- Cu at the Σ3 (111)[1-10] symmetric tilt grain boundary (coherent twin) in fcc Ir, substituting for Ir, 1.3 solute atoms per nm²: LAK + Landauer transport (remark: the same calculation in r2SCAN missed its lab check on pure metals' clean boundaries; may not be converged) excess specific resistance relative to the clean boundary 0.104 fΩ m², specific resistance 0.203 fΩ m², mean reflection coefficient for electrons 27.4 %, Landauer conductance per unit area 1.350 ×10¹⁵ S/m²
- an isolated pair of neutral As and Rh atoms, lowest electronic state found, head-on collision, by centre-of-mass energy: scalar-relativistic MP2 (remark: not checked against measurements; far from CCSD(T), as second order isn't enough) classical turning point at 1 eV 1.659 Å, classical turning point at 3 eV 1.610 Å, classical turning point at 10 eV 1.496 Å
- amorphous oxide with a metal composition of In:Ga:Zn = 1:2:1, O atom (bonded to 1 In and 2 Ga; 3.87 Å from the defect) at interstitial H (charge +1; as a hydroxyl; nearest metals Zn at 2.4 Å, In at 2.6 Å, In at 2.6 Å, Ga at 2.9 Å and Ga at 3.0 Å): HSE06 on r2SCAN geometries (remark: such values missed their lab check; a learned potential made the glass) oxygen-17 quadrupolar coupling C_Q 5.47 MHz
- wurtzite GaN with 25% La on the cation sublattice, stress-free, one quasi-random Ga36La12N48 cell, single domain: PBEsol (remark: not checked against measurements) elastic stiffness coefficient c11 (Voigt notation) 209 GPa, elastic stiffness coefficient c12 (Voigt notation) 106 GPa, elastic stiffness coefficient c13 (Voigt notation) 97 GPa, elastic stiffness coefficient c33 (Voigt notation) 231 GPa, elastic stiffness coefficient c44 (Voigt notation) 50 GPa